Calculated properties

Crystal & Case & Theory & Remark & Result \\
\hline
ligand redistribution RhF6(g) + AlCl3(g) → RhClF5(g) + AlCl2F(g) & - & ωB97X-D3(BJ) & - & length of the newly formed Rh–Cl bond in the first product 2.37 angstrom; Rh–Cl Mayer bond order in the first product (new bond) 0.64; q_Hirshfeld(Rh) in product 1 0.86 e; length of the newly formed Al–F bond in the second product 1.64 angstrom; Mayer bond order of the new Al-F bond in the second product 1.15; Hirshfeld charge on Al in the second product 0.64 e \\
P42/nmc tetragonal Hf0.5Zr0.5O2, Sr on 6.25% of cation sites, compensating O vacancies on 3.12% of O sites & film constrained in plane to the (111) net of the polar phase, biaxially strained by -2%, own lowest-energy orientation, alloy modeled by one Hf15Zr15Sr2O62 SQS & DFT (PBEsol) & the same calculation in r2SCAN+rVV10 missed its lab check; the tetragonal cell is distorted, and is tetragonal only on average & mean static dielectric constant at fixed strain 28.7; out-of-plane static permittivity at fixed strain, fourfold axis about 55° from the film normal 31.4; lowest principal static dielectric constant at constant strain 27.0; intermediate principal value of the clamped static dielectric tensor 27.6; largest principal static εr at constant strain 31.6 \\
surface dissociation step Al(CH3)Cl2* + * → Al(CH3)Cl* + Cl* on Al/Sc-terminated Al3Sc(111) & - & r²SCAN+rVV10//rev-vdW-DF2 & the same calculation in rev-vdW-DF2 missed its lab check & forward activation barrier from the adsorbed reactant 0.09 eV; apparent activation barrier, referenced to the gas-phase reactant -1.67 eV \\
gas-phase dissociation Hf(NEt2)2⁻ → Hf(NEt2) + NEt2⁻ & - & ωB97M-V//ωB97X-D3(BJ) & not checked against measurements; more diffuse functions might bind the anion more & energy of dissociation at 0 K 3.10 eV \\